Calculated properties

At the harmonic transition-state theory on rev-vdW-DF2 level, elimination of one N(CH3)2 ligand from surface-bound Al(N(CH3)2)2(ethylcyclopentadienyl), leaving Al(N(CH3)2)(ethylcyclopentadienyl)* and N(CH3)2* on the Al/Ir-terminated (110) face of IrAl (remark: this method missed its lab check on barriers; an adsorbate's ring lies on the surface, and has nearly left its metal) shows a log10 k_fwd (s⁻¹) at 200 °C of 1.9, a log10 k_fwd (s⁻¹) at 300 °C of 3.9, a log10 k_fwd (s⁻¹) at 400 °C of 5.3 and a base-10 logarithm of the per-site reverse rate constant in s⁻¹ at 300 °C and unit coverages of 3.0. According to harmonic transition-state theory on RPBE//rev-vdW-DF2, the surface step SiH4* + F* → SiH3* + HF* on the Si-terminated NbSi2(10-12) surface carrying 16.3 preadsorbed F per nm² (1.53 nm² cell) (remark: the surface itself rearranges; it may split as it lands; the layer rearranges into a higher form than its reference, and a lower one may exist; the layer has a lower arrangement that the search missed; may include a further rebuilding of the surface; only an estimate, as no saddle converged) has a base-10 logarithm of the per-site forward rate constant in s⁻¹ at 200 °C and unit coverages of -15.0, a base-10 logarithm of the per-site forward rate constant in s⁻¹ at 300 °C and unit coverages of -10.1 and a base-10 logarithm of the per-site forward rate constant in s⁻¹ at 400 °C and unit coverages of -6.7.